First-principles data

Compound; Space group; Theory; Result
rhombohedral Y8P3NS4; R-3m; r2SCAN meta-GGA; "shear modulus 67.7 GPa; Young's modulus 165 GPa; Poisson ratio 0.22; density 4.67 g/cm³; hydrostatic bulk modulus 98.2 GPa; universal anisotropy index 0.48"
YRh4B4; P42/nmc; r2SCAN meta-GGA; bulk modulus 243 GPa
monoclinic BaAg2In2; C2/c; r2SCAN meta-GGA; "unscreened plasma energy of free electrons 3.73 eV; least unscreened plasma energy over polarisations 3.51 eV; lowest plasmon 8.99 eV; plasmonic quality −ε1/ε2 at 633 nm 0.61; sunlight absorbed by an opaque piece 36 %; daylight through a 10 nm film 35 %"
hexagonal ScHf2B6; P6/mmm; r2SCAN meta-GGA; "states at the Fermi level per eV per atom of its element (Sc 3d) 0.35; states at the Fermi level per eV per atom of its element (Hf 5d) 0.32; states at the Fermi level per eV per atom of its element (B 2p) 0.061"